{"compound": "CdCN2", "space_group": "#166", "system": "scandium incorporated on the cadmium sublattice, 1 of 13 replaced", "method": "HSE06", "computed largest energy gap near the Fermi level [eV]": 3.567, "computed HOMO-LUMO gap [eV]": 0.000}
{"compound": "MgZnS2", "space_group": "#33", "system": "neutral missing sulfur atom (site 2 of 2), 32-site supercell, all Δμ = 0 relative to the elemental phases", "method": "r2SCAN", "formation energy E_f [eV]": 4.40}
{"compound": "WMo11", "space_group": "#71", "method": "mBEEF", "N(E) within ~0.4 eV of E_F [states/eV per atom]": 0.600}
{"compound": "Y2Ga4ScAlN8", "space_group": "Amm2", "method": "N12", "median optical transition energy [eV]": 5.818}